Simulation summary

Within DFT-LDA, trigonal NiCu$_5$Al$_4$ [#156] is found to have a mean density of states in a window of roughly ±0.4 eV centred on E$_F$ of 0.493 states/eV per atom. Within r2SCAN meta-GGA, a neutral vacant Ti site (site 2 of 4) in trigonal Ti$_2$SiMoC$_4$ [#156] (supercell of 48 atoms) (remark: doubtful: the average over energy may be far from the value at the Fermi level itself, and can even change the other way) is found to have a mean density of states in a window of roughly ±0.4 eV centred on E$_F$ of 0.384 states/eV per atom. Within TM, tetragonal Hf$_2$TiPt$_9$ [#123] is found to have a mean density of states in a window of roughly ±0.4 eV centred on E$_F$ of 0.404 states/eV per atom. Within HSE06 hybrid DFT, a Ga atom occupying a Zn lattice site in hexagonal NbIrZn [#189] (1/9 substitution) is found to have a mean density of states in a window of roughly ±0.4 eV centred on E$_F$ of 0.517 states/eV per atom. A neutral vacant Cr site in cubic WCr$_2$ [#227] (supercell of 24 atoms) was studied in HSEsol, where its mean density of states in a window of roughly ±0.4 eV centred on E$_F$ equals 0.673 states/eV per atom. A Sc atom occupying an Ir lattice site in cubic IrSn$_2$ [#225] (1/8 substitution) was studied in SOGGA, where its mean density of states in a window of roughly ±0.4 eV centred on E$_F$ equals 0.478 states/eV per atom. Ti substituting for Ta in HfTa2Nb2C5 [R-3m] (1 in 8) was studied in r2SCAN meta-GGA, where its mean density of states in a window of roughly ±0.4 eV centred on E$_F$ equals 0.282 states/eV per atom. Within rev-vdW-DF2, a neutral vacant Hf site in trigonal HfZrC [#156] (supercell of 27 atoms) is found to have a mean density of states in a window of roughly ±0.4 eV centred on E$_F$ of 0.793 states/eV per atom. Within DFT (PBEsol), Co2HfGe2 [Fmmm] (remark: doubtful: it relaxed to a cell whose proportions differ from the given one's by over 8%) is found to have a mean density of states in a window of roughly ±0.4 eV centred on E$_F$ of 0.676 states/eV per atom. Within DFT (PBEsol), a neutral Ti interstitial in ZrTiSb2 [P21] (32-atom cell) is found to have a mean density of states in a window of roughly ±0.4 eV centred on E$_F$ of 0.628 states/eV per atom. Within r2SCAN meta-GGA, a Pd atom occupying a Ni lattice site (site 2 of 3) in monoclinic Pt$_5$Ni$_7$ [#12] (1/21 substitution) is found to have a mean density of states in a window of roughly ±0.4 eV centred on E$_F$ of 0.979 states/eV per atom, an electron spin polarization in an energy window around E$_F$ of -60.64 %, a total spin moment per cell of 22.72 Bohr magnetons and a max. atomic spin moment m$_s$ of 1.003 Bohr magnetons. Within DFT (PBEsol), Lu substituting for Ti in 1T-TiSe2 [P-3m1] (5.56% Lu) is found to have a mean density of states in a window of roughly ±0.4 eV centred on E$_F$ of 0.321 states/eV per atom. Within HISS, NbSn2Se3S3 [Cm] is found to have a mean density of states in a window of roughly ±0.4 eV centred on E$_F$ of 0.145 states/eV per atom. Neutral interstitial B in trigonal SrYPt$_2$P$_2$ [#164] (supercell of 24 atoms) was studied in HISS, where its mean density of states in a window of roughly ±0.4 eV centred on E$_F$ equals 0.243 states/eV per atom. Within HSE06 hybrid DFT, As substituting for Ge (4-fold site) in ZrCuGe2 [P4/nmm] (1 in 16) is found to have a mean density of states in a window of roughly ±0.4 eV centred on E$_F$ of 0.268 states/eV per atom. A Lu atom occupying a Sc lattice site in tetragonal ScRhAu$_2$ [#123] (1/8 substitution) was studied in r2SCAN-L, where its mean density of states in a window of roughly ±0.4 eV centred on E$_F$ equals 0.181 states/eV per atom. Neutral Ge on the Ga site in trigonal Ca$_3$Pd$_2$Ga$_3$Ge [#157] (supercell of 27 atoms) was studied in r2SCAN meta-GGA, where its mean density of states in a window of roughly ±0.4 eV centred on E$_F$ equals 0.362 states/eV per atom. Within OFR2, a Fe atom occupying a Ru lattice site in trigonal Ba$_3$CaRu$_2$O$_9$ [#164] (25% Fe substitution) (remark: doubtful: a missing or small moment may come from starting with too little spin, or none) is found to have a mean density of states in a window of roughly ±0.4 eV centred on E$_F$ of 0.584 states/eV per atom, an electron spin polarization in an energy window around E$_F$ of -3.81 %, a total spin moment per cell of 3.103 Bohr magnetons and a max. atomic spin moment m$_s$ of 2.029 Bohr magnetons. Within HSE06 hybrid DFT, monoclinic Co$_2$Ni$_2$IrAl$_5$ [#12] is found to have a mean density of states in a window of roughly ±0.4 eV centred on E$_F$ of 0.272 states/eV per atom and a ΔH$_{mix}$ relative to Co$_2$Ni$_3$Al$_5$ (C2/m) and Co$_2$Ir$_3$Al$_5$ (C2/m) of -1.421 meV atom⁻¹. Ru substituting for Rh in ScRh2NiB [P4/mmm] (1 in 12) was studied in DFT (PBEsol), where its mean density of states in a window of roughly ±0.4 eV centred on E$_F$ equals 0.421 states/eV per atom. Within r2SCAN meta-GGA, a Mo atom occupying a Nb lattice site in monoclinic PtNb$_2$Te$_6$ [#12] (1/10 substitution) is found to have a mean density of states in a window of roughly ±0.4 eV centred on E$_F$ of 0.262 states/eV per atom. monoclinic Ge$_{10}$Si$_5$C [#6] was studied in HSEsol, where its mean density of states in a window of roughly ±0.4 eV centred on E$_F$ equals 0.051 states/eV per atom. A neutral vacant Sb site (site 1 of 3) in tetragonal Sr$_2$PtNi$_3$Sb$_4$ [#115] (supercell of 30 atoms) was studied in DFT (PBEsol), where its mean density of states in a window of roughly ±0.4 eV centred on E$_F$ equals 0.588 states/eV per atom. Within HSE06 hybrid DFT, Mg substituting for Al in Ti5Al2C3 [R-3m] (1 in 8) is found to have a mean density of states in a window of roughly ±0.4 eV centred on E$_F$ of 0.263 states/eV per atom.